Relaxed structures from a DFT study of interstitial H near the interface of amorphous Al2O3 on amorphous Si3N4

They can include metastable forms and reference structures, such as a clean host or a free molecule. Learned potentials proposed many of the starting structures, and made any amorphous part.

A periodic cell (Al52HN72O78Si54, charge +2, net moment 1 μB), relaxed in r2SCAN:
257
Lattice="11 0 0 0 11 0 0 0 22.616" pbc="T T T"
Si 5.815 1.143 0.167
N 6.603 2.669 0.249
O 0.11 4.747 0.24
Si 0.884 6.205 0.153
N 4.532 4.85 0.277
N 10.752 1.934 0.421
N 0.128 10.247 0.446
O 0.027 7.533 0.558
Si 10.143 8.9 0.702
Al 2.015 9.894 0.749
N 2.289 3.224 0.783
Si 6.002 4.202 0.759
Al 8.846 2.399 0.956
O 8.6 0.613 1.103
Si 3.179 1.75 1.054
N 2.202 6.034 1.198
Si 3.148 4.616 1.269
N 1.997 0.608 1.359
Si 3.322 7.312 1.399
N 6.825 9.27 1.358
Si 0.33 0.668 1.509
N 8.801 6.038 1.649
N 6.002 0.474 1.77
N 2.499 8.676 2.026
Si 7.541 10.764 2.002
N 6.447 4.668 2.344
N 9.46 9.027 2.251
N 4.728 6.999 2.383
N 4.08 1.883 2.53
Si 8.736 7.467 2.603
Si 5.874 8.339 2.553
N 8.859 3.19 2.695
Si 8.157 4.76 2.662
N 3.678 4.489 2.963
N 10.947 0.328 3.144
Si 4.799 0.359 3.1
Si 5.093 5.444 3.154
N 4.851 9.544 3.188
N 7.181 7.499 3.326
Si 3.196 9.244 3.477
Si 9.701 10.18 3.593
N 8.105 10.848 3.637
Si 3.397 2.951 3.714
H 10.659 7.719 3.792
N 2.928 10.949 3.888
Si 1.38 0.841 4.034
N 1.713 2.511 3.958
N 9.764 7.273 3.979
N 0.368 4.933 4.172
Si 8.901 3.075 4.431
N 8.432 5.109 4.426
N 5.615 0.75 4.532
Si 7.162 6.438 4.706
N 5.66 5.649 4.781
Si 10.143 5.788 4.761
Si 7.209 0.479 4.976
Si 0.737 3.557 4.991
N 2.725 8.785 5.113
N 10.065 9.515 5.139
N 7.682 2.234 5.278
N 4.037 2.81 5.346
N 10.252 2.784 5.49
Si 2.764 10.486 5.606
N 1.212 0.239 5.653
Si 9.318 8.062 5.766
Si 4.908 1.415 5.902
N 7.622 7.497 5.94
N 10.221 6.693 6.244
N 7.211 10.309 6.307
Si 10.918 10.439 6.34
Si 5.189 5.531 6.434
N 1.503 3.707 6.529
Si 2.945 7.82 6.483
N 3.85 0.284 6.62
Si 3.176 3.444 6.705
N 4.645 7.254 6.702
Si 7.194 2.931 6.814
N 9.752 0.508 7.013
N 3.777 4.965 7.06
Si 7.13 8.674 7.06
N 6.079 1.648 7.169
Si 10.048 2.169 7.187
N 1.837 6.72 7.234
N 6.287 4.397 7.258
N 8.836 8.949 7.539
Si 8.382 10.685 7.502
Si 0.167 6.485 7.594
N 0.461 9.425 7.6
N 8.64 2.898 7.816
N 3.191 8.982 7.818
N 3.518 2.524 8.126
Si 3.544 0.832 8.225
Si 0.878 3.91 8.16
Si 4.556 7.999 8.242
Si 2.925 5.83 8.267
N 0.258 2.361 8.481
N 10.692 5.059 8.485
N 6.194 8.418 8.549
Si 10.178 8.854 8.598
Si 1.836 9.648 8.63
N 2.057 0.316 8.808
Si 6.281 1.107 8.815
N 7.622 0.006 9.002
N 10.677 7.363 8.972
Si 6.049 4.065 9.053
N 2.151 4.582 9.087
N 4.788 0.476 9.371
N 3.816 6.883 9.382
Si 8.312 3.259 9.488
N 6.727 2.543 9.565
Si 3.273 3.415 9.608
N 7.515 4.821 9.588
Si 1.192 1.516 9.693
N 9.901 9.799 9.927
N 4.675 4.302 10.014
Si 10.582 6.037 9.972
Si 6.194 8.436 10.301
N 1.599 9.137 10.255
Si 8.379 10.332 10.425
N 2.342 2.432 10.633
Al 3.064 8.111 10.71
N 9.373 3.092 10.822
O 6.293 6.75 10.844
N 4.697 9.102 10.822
Si 7.671 5.752 10.912
O 9.214 6.219 10.928
Si 0.284 10.027 10.943
Si 4.587 10.848 10.948
N 0.27 0.814 10.975
Al 4.578 5.791 11.073
O 0.731 5.929 11.07
N 7.477 9.054 11.2
N 8.634 0.461 11.635
Si 9.844 1.606 11.56
O 3.251 0.098 11.926
O 3.442 6.9 11.954
N 5.676 0.435 12.127
Al 2.654 1.753 12.322
Al 9.225 4.004 12.444
O 7.668 4.987 12.445
O 10.929 9.534 12.392
O 4.972 5.152 12.805
Al 0.943 5.808 12.774
Al 7.359 0.317 12.884
Al 7.293 8.467 12.988
O 3.984 2.769 13.08
O 9.817 2.326 13.184
O 10.563 4.722 13.268
Al 5.354 1.773 13.433
O 1.989 4.449 13.354
Al 4.736 10.257 13.413
O 6.145 7.248 13.477
Al 4.285 7.277 13.494
O 1.427 1.71 13.71
O 1.16 7.202 13.71
Al 9.928 9.71 13.721
Al 6.485 5.496 13.825
O 8.865 8.261 13.812
O 7.09 1.794 13.914
Al 0.63 3.372 13.918
Al 3.681 4.402 13.941
O 3.907 8.883 13.928
O 6.606 9.857 13.902
O 8.739 10.91 14.233
O 4.487 0.609 14.497
Al 8.803 1.716 14.832
O 3.817 6.168 14.785
O 0.281 9.864 14.872
Al 0.992 0.539 15.046
Al 0.891 8.202 15.021
O 7.853 5.97 15.088
O 5.948 4.278 15.162
Al 8.814 7.416 15.406
O 8.745 3.43 15.49
Al 7.454 10.264 15.559
O 10.495 1.254 15.708
O 0.543 3.579 15.695
O 3.38 3.673 15.662
O 10.528 7.397 15.957
O 2.324 0.137 16.115
Al 4.239 0.269 16.212
Al 7.458 4.571 16.186
Al 3.107 6.768 16.248
O 2.193 8.281 16.211
O 8.101 8.773 16.337
O 8.155 0.865 16.419
Al 4.939 3.464 16.508
O 6.018 10.678 16.474
O 1.76 5.686 16.613
Al 10.057 3.588 16.654
Al 1.969 3.931 16.69
O 4.877 1.764 16.909
Al 0.174 6.301 17.185
Al 6.617 1.315 17.293
Al 2.311 9.722 17.272
Al 9.896 0.81 17.352
O 6.825 3.193 17.369
O 9.776 5.203 17.369
O 6.807 5.677 17.575
O 3.958 10.118 17.607
O 4.161 6.828 17.655
O 9.582 2.492 17.966
O 4.55 4.166 18.103
O 9.518 10.205 18.099
Al 5.853 6.975 18.232
Al 8.189 8.955 18.211
O 1.488 3.43 18.319
O 6.367 8.613 18.327
O 0.465 0.801 18.361
O 1.31 9.265 18.607
Al 5.416 10.114 18.607
O 6.721 0.392 18.844
Al 6.311 4.325 18.751
O 0.786 6.443 18.82
O 8.956 7.465 18.839
Al 9.192 5.767 19.344
Al 3.657 6.221 19.287
Al 10.961 10.288 19.29
Al 1.468 1.912 19.401
Al 9.206 3.156 19.523
O 7.911 4.473 19.617
O 3.259 1.787 19.677
Al 4.01 3.369 19.652
O 10.34 4.466 19.786
O 5.368 6.159 19.848
Al 1.095 4.807 19.909
Al 1.261 7.827 19.865
O 2.939 4.797 19.988
O 3.077 7.724 19.985
O 5.694 3.421 20.208
O 7.96 9.447 20.179
O 4.534 10.168 20.159
Al 7.904 0.314 20.28
O 8.12 2.097 20.385
O 10.851 8.791 20.439
O 9.779 0.26 20.469
Al 9.207 8.169 20.609
O 1.401 0.527 20.699
Al 3.319 0.344 20.925
O 1.044 3.14 20.919
O 9.104 6.443 21.079
Al 7.216 3.412 21.227
O 1.135 6.331 21.169
Al 4.097 8.704 21.157
O 5.91 8.093 21.484
Al 10.938 0.529 21.694
O 6.742 0.1 21.777
Al 5.334 6.332 21.822
O 2.876 9.77 21.884
Al 7.078 9.281 22.052
O 6.849 5.258 22.216
O 8.792 3.733 22.299
O 8.847 8.736 22.325
N 4.174 1.215 22.373
Al 8.737 5.484 22.504
O 3.91 7.445 22.479
Si 0.796 3.266 22.564

A periodic cell (Al52HN72O78Si54, charge -1), relaxed in r2SCAN:
257
Lattice="11 0 0 0 11 0 0 0 22.616" pbc="T T T"
Si 0.852 6.181 0.149
Si 5.804 1.11 0.218
N 6.561 2.652 0.188
O 0.089 4.719 0.213
N 4.467 4.819 0.223
N 10.711 1.898 0.405
N 0.094 10.202 0.443
O 10.973 7.497 0.498
Si 5.929 4.159 0.727
Si 10.096 8.862 0.724
N 2.254 3.202 0.778
Al 1.98 9.871 0.758
Al 8.792 2.346 0.971
O 8.577 0.534 1.084
Si 3.145 1.723 1.075
N 2.176 6.033 1.178
N 1.942 0.592 1.319
Si 3.11 4.602 1.272
Si 3.303 7.306 1.42
N 6.866 9.116 1.401
Si 0.277 0.627 1.517
N 8.71 5.986 1.643
N 6.042 0.562 1.802
N 2.501 8.68 2.029
Si 7.471 10.687 1.985
N 6.347 4.623 2.29
N 9.484 8.931 2.278
N 4.693 6.979 2.387
N 4.019 1.868 2.544
Si 5.878 8.309 2.574
N 8.81 3.135 2.659
Si 8.056 4.688 2.668
Si 8.682 7.394 2.652
N 3.633 4.473 2.957
N 10.899 0.279 3.144
Si 4.874 0.388 3.058
Si 5.062 5.431 3.171
N 4.848 9.559 3.171
N 7.122 7.441 3.397
Si 3.203 9.274 3.482
Si 9.664 10.092 3.592
N 8.066 10.763 3.624
Si 3.333 2.931 3.715
N 2.844 10.941 3.89
N 1.663 2.472 3.986
N 0.463 4.894 4.046
N 9.553 7.053 4.027
H 1.12 7.374 4.039
Si 1.308 0.814 4.053
Si 8.821 3.196 4.442
N 8.134 4.838 4.396
N 5.608 0.732 4.55
Si 0.093 6.407 4.472
Si 7.251 6.311 4.728
N 5.612 5.675 4.789
Si 7.218 0.433 4.973
Si 0.69 3.584 4.968
N 2.802 8.816 5.157
N 9.988 9.46 5.16
N 7.699 2.167 5.299
N 4.015 2.81 5.343
N 10.214 2.84 5.498
Si 9.364 7.848 5.519
Si 2.72 10.51 5.593
N 1.144 0.208 5.673
Si 4.893 1.413 5.896
N 7.714 7.367 6.037
N 10.584 6.879 6.136
N 7.202 10.275 6.337
Si 10.85 10.384 6.346
Si 5.19 5.537 6.419
N 1.494 3.746 6.512
Si 3.002 7.858 6.52
N 3.802 0.311 6.618
Si 3.161 3.459 6.692
Si 7.185 2.909 6.789
N 4.671 7.255 6.75
N 9.726 0.501 7.037
Si 10.024 2.175 7.145
N 3.794 4.961 7.083
Si 7.232 8.62 7.077
N 6.046 1.652 7.189
N 6.283 4.387 7.254
N 1.922 6.764 7.306
Si 8.345 10.69 7.549
Si 0.239 6.57 7.595
N 0.455 9.45 7.648
N 8.617 2.884 7.827
N 8.764 9.015 7.755
N 3.229 9.006 7.884
N 3.49 2.541 8.13
Si 0.865 3.946 8.124
Si 3.524 0.85 8.218
Si 2.968 5.833 8.293
Si 4.591 8.007 8.272
N 10.695 5.116 8.444
N 0.243 2.398 8.473
N 6.216 8.42 8.582
Si 10.167 8.882 8.639
Si 1.84 9.666 8.645
N 2.05 0.337 8.833
Si 6.265 1.139 8.83
Si 6.035 4.084 9.029
N 10.702 7.396 9.002
N 7.616 0.081 9.063
N 2.137 4.602 9.09
N 4.768 0.496 9.374
N 3.854 6.888 9.43
Si 8.288 3.261 9.477
N 6.695 2.574 9.591
Si 3.259 3.436 9.603
N 7.504 4.838 9.58
Si 1.178 1.556 9.674
Si 10.588 6.043 9.949
N 4.665 4.321 10.012
N 9.936 9.811 10.004
Si 6.219 8.459 10.307
N 1.628 9.17 10.29
Si 8.399 10.356 10.438
N 2.34 2.453 10.64
Al 3.087 8.137 10.713
N 9.351 3.099 10.824
Si 7.668 5.76 10.904
O 9.223 6.192 10.938
O 6.309 6.77 10.88
N 4.725 9.124 10.875
Si 4.596 10.87 10.94
N 0.284 0.86 10.988
Si 0.321 10.069 10.975
Al 4.573 5.822 11.053
O 0.719 5.916 11.074
N 7.496 9.073 11.218
Si 9.85 1.626 11.566
N 8.661 0.464 11.679
O 3.271 0.104 11.958
O 3.439 6.925 11.973
N 5.683 0.472 12.117
Al 2.643 1.763 12.316
Al 9.229 4.04 12.419
O 7.661 4.994 12.448
O 0.022 9.627 12.46
O 4.965 5.172 12.807
Al 0.935 5.818 12.774
Al 7.352 0.323 12.884
Al 7.294 8.478 12.984
O 3.979 2.783 13.078
O 9.837 2.358 13.193
O 10.55 4.747 13.28
Al 5.351 1.786 13.427
O 1.973 4.454 13.355
Al 4.701 10.274 13.37
Al 4.293 7.292 13.501
O 6.152 7.259 13.505
O 1.428 1.709 13.719
O 1.134 7.212 13.718
Al 9.931 9.734 13.724
Al 6.484 5.5 13.82
O 8.876 8.274 13.806
O 7.086 1.799 13.926
Al 0.602 3.369 13.908
Al 3.67 4.414 13.93
O 6.607 9.87 13.885
O 3.918 8.896 13.954
O 8.737 10.919 14.255
O 4.473 0.619 14.478
Al 8.794 1.72 14.845
O 3.803 6.177 14.781
O 0.253 9.866 14.925
Al 0.868 8.205 15.036
Al 0.985 0.54 15.055
O 7.861 5.968 15.083
O 5.95 4.283 15.153
Al 8.809 7.421 15.402
O 8.741 3.423 15.503
O 3.38 3.681 15.649
Al 7.455 10.268 15.55
O 10.489 1.266 15.715
O 0.54 3.569 15.684
O 10.516 7.393 15.967
O 2.327 0.13 16.108
Al 4.247 0.259 16.192
Al 7.462 4.57 16.187
Al 3.083 6.764 16.243
O 2.182 8.283 16.21
O 8.087 8.771 16.324
O 8.153 0.868 16.437
O 6.015 10.7 16.425
Al 4.938 3.461 16.502
O 1.738 5.678 16.587
Al 10.064 3.563 16.663
Al 1.965 3.924 16.68
O 4.855 1.761 16.9
Al 0.153 6.284 17.192
Al 6.597 1.304 17.296
O 9.769 5.18 17.341
Al 2.317 9.724 17.275
Al 9.897 0.799 17.359
O 6.794 3.192 17.355
O 6.786 5.672 17.552
O 4.14 6.819 17.641
O 3.972 10.109 17.588
O 9.584 2.479 17.983
O 9.562 10.172 18.041
O 4.516 4.161 18.087
Al 5.835 6.969 18.216
Al 8.196 8.948 18.214
O 0.472 0.788 18.349
O 1.477 3.405 18.297
O 6.342 8.605 18.287
O 1.339 9.263 18.619
Al 5.394 10.09 18.643
O 6.676 0.375 18.839
Al 6.279 4.337 18.75
O 0.812 6.431 18.803
O 8.951 7.423 18.801
Al 3.65 6.191 19.276
Al 10.962 10.273 19.286
Al 1.447 1.9 19.415
Al 9.149 5.753 19.372
Al 9.195 3.135 19.549
Al 3.989 3.347 19.647
O 7.891 4.447 19.591
O 3.235 1.768 19.685
O 10.323 4.47 19.767
O 5.368 6.122 19.806
Al 1.077 4.804 19.93
Al 1.263 7.808 19.87
O 2.92 4.773 19.974
O 3.081 7.691 19.987
O 7.998 9.434 20.043
O 5.673 3.394 20.171
O 4.49 10.148 20.164
Al 7.87 0.265 20.302
O 9.768 0.244 20.445
O 8.081 2.058 20.35
O 10.836 8.759 20.397
Al 9.181 8.165 20.6
O 1.369 0.504 20.695
O 1.01 3.12 20.905
Al 3.286 0.323 20.961
O 9.045 6.434 21.078
Al 7.187 3.378 21.214
O 1.118 6.306 21.155
Al 4.079 8.684 21.174
O 5.901 8.071 21.445
Al 10.904 0.486 21.707
O 6.718 0.024 21.785
Al 5.304 6.314 21.849
O 2.823 9.731 21.871
O 8.766 3.699 22.244
O 6.798 5.223 22.176
Al 7.022 9.208 22.213
O 8.835 8.772 22.273
N 4.153 1.173 22.398
Al 8.671 5.454 22.518
O 3.909 7.44 22.491
Si 0.761 3.229 22.57

A periodic cell (Al52HN72O78Si54, charge -1), relaxed in r2SCAN:
257
Lattice="11 0 0 0 11 0 0 0 22.616" pbc="T T T"
Si 0.877 6.189 0.139
N 6.625 2.628 0.241
O 0.094 4.734 0.21
Si 5.824 1.09 0.256
N 4.529 4.767 0.252
N 10.724 1.907 0.406
N 0.104 10.22 0.422
O 10.975 7.49 0.492
Al 2.002 9.874 0.618
Si 10.13 8.871 0.728
N 2.268 3.197 0.768
Si 5.988 4.138 0.782
Al 8.783 2.344 0.973
O 8.561 0.55 1.121
Si 3.171 1.722 1.053
N 2.215 5.998 1.134
N 1.98 0.571 1.275
Si 3.147 4.579 1.267
Si 3.362 7.267 1.273
Si 0.32 0.636 1.509
N 6.902 9.094 1.453
N 8.719 6.062 1.677
N 2.609 8.655 1.744
N 5.998 0.51 1.836
Si 7.459 10.697 2.024
N 4.715 6.936 2.288
N 9.514 8.987 2.279
N 6.423 4.619 2.354
N 4.031 1.884 2.522
Si 8.555 7.54 2.621
Si 5.745 8.352 2.567
N 8.839 3.166 2.678
Si 8.133 4.742 2.675
N 3.666 4.485 2.967
Si 4.748 0.308 3.089
N 10.909 0.386 3.147
N 4.64 9.524 3.121
Si 5.093 5.45 3.159
N 7.016 7.515 3.396
Si 2.817 9.269 3.387
H 1.299 9.243 3.507
Si 9.726 10.142 3.589
N 8.101 10.778 3.649
Si 3.372 2.938 3.703
N 2.906 0.036 3.906
N 1.679 2.543 3.971
Si 1.345 0.869 4.068
N 0.356 4.971 4.128
N 9.379 7.214 4.065
Si 8.859 3.103 4.435
N 5.597 0.692 4.544
N 8.416 4.96 4.459
Si 10.126 5.846 4.687
Si 7.229 6.458 4.728
N 5.681 5.65 4.791
Si 7.203 0.429 4.963
Si 0.708 3.605 4.969
N 2.845 8.835 5.198
N 10.039 9.517 5.176
N 7.679 2.19 5.288
N 4.029 2.793 5.343
N 10.24 2.813 5.494
Si 9.316 7.995 5.602
Si 2.781 10.51 5.577
N 1.199 0.245 5.681
Si 4.907 1.394 5.896
N 7.626 7.467 6.047
N 10.271 6.714 6.207
Si 5.201 5.539 6.423
N 7.21 10.318 6.354
Si 10.912 10.424 6.355
N 1.5 3.747 6.514
Si 2.98 7.872 6.525
N 3.836 0.296 6.645
Si 3.172 3.447 6.687
Si 7.189 2.918 6.801
N 4.656 7.238 6.765
N 9.764 0.515 7.051
N 3.789 4.959 7.062
Si 7.185 8.68 7.111
N 6.058 1.661 7.194
Si 10.051 2.18 7.164
N 6.291 4.393 7.264
N 1.862 6.758 7.27
Si 8.38 10.709 7.54
Si 0.177 6.525 7.574
N 0.468 9.444 7.647
N 8.795 9.015 7.692
N 8.637 2.897 7.819
N 3.228 8.986 7.918
N 3.492 2.538 8.133
Si 0.886 3.938 8.139
Si 3.539 0.845 8.228
Si 2.945 5.843 8.259
Si 4.585 7.99 8.281
N 0.266 2.391 8.479
N 10.701 5.084 8.473
N 6.203 8.443 8.603
Si 10.174 8.879 8.632
Si 1.848 9.659 8.658
N 2.066 0.329 8.848
Si 6.281 1.135 8.829
Si 6.05 4.08 9.038
N 10.675 7.379 8.979
N 7.634 0.068 9.053
N 2.154 4.606 9.088
N 4.786 0.5 9.387
N 3.843 6.87 9.429
Si 8.31 3.271 9.476
N 6.724 2.57 9.586
Si 3.271 3.437 9.602
N 7.516 4.841 9.585
Si 1.195 1.548 9.685
N 4.682 4.306 10.021
Si 10.598 6.043 9.955
N 9.93 9.798 9.999
Si 6.21 8.464 10.328
N 1.617 9.157 10.296
Si 8.401 10.357 10.442
N 2.346 2.46 10.645
Al 3.08 8.126 10.712
N 9.373 3.106 10.82
Si 7.676 5.762 10.911
O 9.236 6.186 10.949
O 6.312 6.771 10.877
N 4.716 9.12 10.893
N 0.285 0.851 10.984
Si 0.315 10.061 10.975
Si 4.6 10.87 10.951
Al 4.574 5.813 11.052
O 0.737 5.939 11.072
N 7.494 9.08 11.229
Si 9.857 1.629 11.564
N 8.661 0.475 11.67
O 3.274 0.113 11.958
O 3.443 6.915 11.973
N 5.692 0.462 12.128
Al 2.659 1.771 12.32
Al 9.245 4.046 12.416
O 7.672 4.994 12.45
O 0.01 9.623 12.458
O 4.98 5.17 12.808
Al 0.957 5.824 12.772
Al 7.365 0.322 12.889
Al 7.307 8.479 12.998
O 3.995 2.781 13.088
O 9.847 2.36 13.188
O 10.571 4.75 13.273
Al 5.364 1.782 13.435
O 1.992 4.455 13.353
Al 4.724 10.266 13.383
Al 4.305 7.288 13.495
O 6.165 7.258 13.504
O 1.44 1.714 13.716
O 1.151 7.218 13.716
Al 9.944 9.729 13.739
Al 6.499 5.5 13.826
O 8.89 8.271 13.808
O 7.1 1.799 13.925
Al 0.62 3.374 13.906
Al 3.687 4.416 13.936
O 6.62 9.87 13.904
O 3.93 8.89 13.955
O 8.751 10.92 14.249
O 4.498 0.611 14.489
Al 8.809 1.723 14.839
O 3.815 6.175 14.774
O 0.276 9.869 14.924
Al 0.89 8.207 15.039
Al 1.001 0.547 15.054
O 7.879 5.971 15.081
O 5.972 4.289 15.163
Al 8.829 7.421 15.405
O 8.76 3.423 15.497
Al 7.47 10.273 15.565
O 10.503 1.272 15.71
O 0.562 3.57 15.681
O 3.402 3.689 15.659
O 10.536 7.395 15.964
O 2.343 0.142 16.106
Al 4.26 0.27 16.202
Al 7.493 4.575 16.194
Al 3.107 6.767 16.238
O 2.208 8.286 16.207
O 8.116 8.776 16.323
O 8.166 0.873 16.426
Al 4.962 3.475 16.513
O 6.034 10.69 16.466
O 1.758 5.685 16.588
Al 10.083 3.558 16.658
Al 1.981 3.932 16.682
O 4.889 1.771 16.893
Al 0.164 6.282 17.19
Al 6.629 1.325 17.304
O 9.785 5.175 17.325
Al 2.331 9.729 17.269
Al 9.921 0.803 17.358
O 6.824 3.2 17.368
O 6.825 5.67 17.556
O 4.191 6.798 17.613
O 3.984 10.113 17.582
O 9.591 2.48 17.98
O 9.595 10.176 18.028
O 4.547 4.162 18.107
Al 5.875 6.971 18.202
Al 8.238 8.95 18.217
O 0.494 0.804 18.339
O 1.492 3.419 18.298
O 6.383 8.603 18.275
O 1.345 9.274 18.604
Al 5.449 10.103 18.587
O 6.721 0.399 18.84
Al 6.309 4.345 18.768
O 0.814 6.434 18.8
O 8.98 7.422 18.805
Al 3.687 6.176 19.25
Al 10.987 10.289 19.287
Al 1.466 1.912 19.413
Al 9.173 5.763 19.396
Al 9.209 3.14 19.548
O 7.915 4.458 19.61
O 3.261 1.772 19.666
Al 4.02 3.349 19.671
O 10.342 4.471 19.767
O 5.408 6.119 19.797
Al 1.098 4.815 19.927
O 3.108 7.698 19.893
Al 1.288 7.818 19.851
O 2.947 4.777 19.979
O 8.038 9.446 20.029
O 4.572 10.149 20.125
O 5.703 3.404 20.199
Al 7.889 0.27 20.313
O 9.786 0.262 20.432
O 8.109 2.072 20.383
O 10.862 8.771 20.397
Al 9.205 8.182 20.611
O 1.381 0.524 20.683
Al 3.347 0.321 20.915
O 1.032 3.135 20.903
O 1.142 6.321 21.144
O 9.069 6.448 21.094
Al 4.129 8.663 21.094
Al 7.218 3.388 21.25
O 5.958 8.069 21.461
Al 10.917 0.514 21.697
O 2.845 9.72 21.733
O 6.749 0.017 21.806
Al 5.359 6.278 21.823
O 6.843 5.213 22.206
O 8.794 3.722 22.286
O 3.922 7.322 22.318
O 8.852 8.783 22.288
Al 7.042 9.213 22.255
N 4.188 1.18 22.373
Al 8.719 5.479 22.545
Si 0.772 3.24 22.567
